Calculated properties

Calculations on the cubic RbCl(110)/rhombohedral RbHoSe2(10-14) interface with r2SCAN+rVV10 with HSE06 band edges (remark: 4f levels left out) yield a barrier height for holes going from the film to the substrate of -2.90 eV and a barrier height for electrons going from the substrate to the film of 0.830 eV.
Calculations on the rhombohedral MgPSe3(0001)/tetragonal CuInSe2(101) interface with r2SCAN+rVV10 with HSE06 band edges yield a barrier height for holes going from the film to the substrate of -1.09 eV and a barrier height for electrons going from the substrate to the film of 1.17 eV.